Computed values

Q: What does CCSD(T)//ωB97X-D3(BJ) give for the gas-phase electron-impact dissociative ionization FeF3 + e⁻ → F⁺ + FeF2 + 2e⁻ (remark: not checked against measurements)?
A: The thermodynamic threshold (T = 0 K) is 21.06 eV.

Q: What does DD-PBE0 on HSE06 geometries give for Ta on Si's site in diamond cubic Si [Fd-3m] (charge -1, spin 1, about Td symmetry, nucleus: Si with 4 Si at 2.36 Å, 8.05 Å from the atom with the most spin, mean of 24 alike)?
A: The ∫(ρ↑ − ρ↓) dV over the atom's Voronoi cell is 0.002 electrons.

Task: estimate the RPBE//r2SCAN+rVV10 result for the removal of one surface atom as CuCl2(g) on initially clean Cu(110) after adsorption of 8.4 Cl atoms per nm² (0.72 nm² supercell) (remark: not checked against measurements; an upper bound).
Answer: minimum removal energy over the sites sampled, any ligands coming from the surface 1.13 eV

Task: estimate the harmonic transition-state theory on optB88-vdW//rev-vdW-DF2 result for the reaction Rh(CH2CHCH2)(CO)* → Rh(CO)* + CH2CHCH2* on Si-terminated MnP-type RhSi(011) (axes b < a < c) (remark: the same calculation in rev-vdW-DF2 missed its lab check on barriers; only an estimate, as no saddle converged).
Answer: log10 k_fwd (s⁻¹) at 200 °C 8.0, log10 k_fwd (s⁻¹) at 300 °C 8.9, log10 k_fwd (s⁻¹) at 400 °C 9.5 and log10 of the reverse reaction rate per site in s⁻¹ at unit coverages and 300 °C 11.5